{"formula": "elpasolite Cs2NaYF6", "xc": "r2SCAN+rVV10", "net spin moment [Bohr magnetons per atom]": 0.0}
{"formula": "CaYNi4", "sg": "F-43m", "xc": "r2SCAN meta-GGA", "remark": "the magnetic order is undecided", "net spin moment [Bohr magnetons per atom]": 0.1}
{"formula": "LiTiVO4", "sg": "Pmn21", "xc": "r2SCAN+U", "net spin moment [Bohr magnetons per atom]": 0.0}
{"formula": "MgSc2S4", "sg": "Fd-3m", "xc": "DFT (PBE)", "net spin moment [Bohr magnetons per atom]": 0.0}
{"formula": "PtRhO3F", "sg": "Pm", "xc": "r2SCAN meta-GGA", "net spin moment [Bohr magnetons per atom]": 0.0}
{"formula": "La4Sn2BrCl3", "sg": "P-3m1", "xc": "r2SCAN+rVV10", "net spin moment [Bohr magnetons per atom]": 0.0}
{"formula": "KNdPdO3", "sg": "C2/m", "xc": "DFT (PBE)", "remark": "4f moments left out", "net spin moment [Bohr magnetons per atom]": 0.0}
{"formula": "Ni9Mo2O16", "sg": "C2/m", "xc": "r2SCAN+U", "remark": "the magnetic order is undecided", "net spin moment [Bohr magnetons per atom]": 0.1}